[PBEsol ΔSCF on r2SCAN+rVV10 geometries] monoclinic HfO₂(1̄11) hydroxylated to 2.3 bridged and 2.3 terminal OH groups/nm², Hf atom (in C2H7HfNO; bonded to O and N, and to 3 O of the surface) of the adsorbed product of the step (O)2Hf(NMe2)2* + H2O → (O)2Hf(NMe2)(OH)* + HNMe2 (earlier: Hf(NMe2)4 binds at O-H and loses NMe2 as HNMe2, then the grafted group loses NMe2 as HNMe2 to another O-H), surface concentration Γ = 0.76 nm⁻² (remark: its lab check passed, but had no case like this; its calibration, in a metal, may not carry over; the product may have lower forms; less sure for a transition metal in a compound): Hf 4f7/2 XPS peak position on a binding-energy scale zeroed at the adsorbate-free surface's vacuum level and calibrated with one measured line = 20.63 eV